Compound & Symmetry & Case & Functional & Result & experiment \\
\hline
LiMnIO₆ & R3̄, no. 148 & - & r²SCAN & theoretical density 4.47 g/cm3; decomposition energy (negative if stable) 48 meV per atom; E_coh per atom 3.75 eV per atom & - \\
alpha-GeTe & R3m & - & HSEsol & calculated min. direct gap 0.90 eV; theoretical density 6.26 g/cm3; decomposition energy (negative if stable) 14 meV per atom & density = 6.18 g/cm³ (rhombohedral, 300 K) \\
TbPd4Cd3 & Im-3m & - & r²SCAN & theoretical density 10.71 g/cm3; decomposition energy (negative if stable) 11 meV per atom; density of states at the Fermi energy 0.26 per eV per atom & - \\
thallium(I) orthovanadate & Imm2, no. 44 & - & r2SCAN+rVV10 & formation energy from the elements -1.69 eV per atom & - \\
tungsten telluride & R3m, no. 160 & - & r2SCAN+rVV10 & mean atomic volume 25.9 Å³ per atom & - \\
ordered CsMg₀.₅Hg₀.₅F₃ & P3̄m1, no. 164 & - & HSE06 & calculated min. direct gap 5.22 eV & - \\
CuMn6AsTe5 & Amm2 & - & r²SCAN & maximum local magnetic moment 4.28 μ_B; net magnetization 0.00 T; energy gain of the FM state over the most stable alternative spin configuration -161 meV per magnetic atom & - \\
rubidium potassium bromide (RbKBr) & P3m1, no. 156 & - & r2SCAN+rVV10 & monolayer ionization potential 2.82 eV; vacuum level offset ΔE_vac between the two sides of an isolated layer 0.09 eV; calculated E_g(monolayer) − E_g(bulk) 0.00 eV; total magnetic moment per area of an isolated single layer 0 μB per nm²; E_exfol 26.1 meV/Å^2 & - \\
MnSnSe2Cl & C2/m & - & r2SCAN+rVV10 & calculated band gap 0.00 eV & - \\
Al(HF₂)F₂ & P2₁/c, no. 14 & - & r²SCAN & shear modulus μ 32 GPa; elastic modulus (E) 71 GPa & - \\
CaEu₃N₂Br₂ & Cm, no. 8 & - & r²SCAN & mean atomic volume 22.0 Å³ per atom & - \\
lithium uranium antimonide (LiUSb₂) & P4/nmm, no. 129 & - & r2SCAN+rVV10 & maximum local magnetic moment 2.60 μ_B; modulus of the electron spin polarization P(E_F) 76 % & - \\
Eu-Zn-Sn compound EuZnSn & P6₃/mmc, no. 194 & - & r²SCAN & bulk modulus B 43 GPa & - \\
U₃P₂S & P3̄m1, no. 164 & - & r²SCAN & theoretical density 9.82 g/cm3; decomposition energy (negative if stable) 2 meV per atom; E_coh per atom 5.85 eV per atom; density of states at the Fermi energy 0.47 per eV per atom & - \\
Ti5MoSb2 & P42/mcm & - & r²SCAN & shear modulus μ 50 GPa; elastic modulus (E) 134 GPa & - \\
potassium tetrachloroborate & I4̄2m, no. 121 & - & PBE & calculated band gap 5.58 eV & - \\
nickel manganese chloride (NiMn₂Cl₆) & Pnnm, no. 58 & - & r2SCAN+U & maximum local magnetic moment 4.49 μ_B & - \\
cobalt manganese nitride (CoMnN₂) & Pna2₁, no. 33 & - & r²SCAN & theoretical density 5.65 g/cm3; decomposition energy (negative if stable) 108 meV per atom; E_coh per atom 4.57 eV per atom; density of states at the Fermi energy 0.31 per eV per atom & - \\
MgZn2-type BaMg₂ & - & - & r²SCAN & formation energy from the elements -0.10 eV per atom & formation enthalpy = -6.4 kJ/mol, or -0.022 eV/atom (MgZn2 type (C14), 298 K) \\
manganese cobalt arsenide (MnCo₂As) & Cmcm, no. 63 & - & r²SCAN & formation energy from the elements -0.20 eV per atom & - \\
titanium beryllium boride (Ti₂BeB₄) & Immm, no. 71 & - & r²SCAN & formation energy from the elements -0.39 eV per atom & - \\
NiAs-type CuSn & P63/mmc & wavelength: 633, thickness: 10 & r2SCAN+rVV10, from the optical spectrum & intraband plasma energy ħω_p 8.29 eV & - \\
Cr2B & P6222 & - & PBE & formation energy from the elements -0.38 eV per atom & - \\
Ca-Au compound Ca₅Au₄ & P2₁/c, no. 14 & - & r²SCAN & formation energy from the elements -0.80 eV per atom & - \\